Simulation summary

compound; case; functional; remark; net rise of the AlF₃ over the first 15.09 fs [Å]; net rise of the AlF₃ over the first 37.54 fs [Å]; net rise of the AlF₃ over the first 79.54 fs [Å]; net rise of the AlF₃ over the first 145.54 fs [Å]; net rise of the AlF₃ over the first 223.53 fs [Å]
fluorinated (0001) surface of α-Al₂O₃ with 15.3 bridging F per nm²; recoil ejection of AlF3 from the surface, E_kick = 6.572 eV away from the surface along its normal, on AlF₃ as a whole incl. bridging ligands, single run, 3 Al-O and 3 F-Al anchoring bonds, Al 0.84 Å below the topmost atom, 1.37 nm² cell, 0 K; r²SCAN molecular dynamics; may be off, as the trajectory didn't conserve energy well; 0.53; 1.04; 1.52; 2.01; 2.51